First-principles data

r2SCAN+D3(BJ) predicts that TeSe$_{2}$ in R-3m, No. 166 has a volume of 28 Å³/atom.
SevenNet-l3i5 (machine-learned potential) gives CoCuCl$_{3}$I in P1, No. 1 a formation energy of -0.5 eV/atom.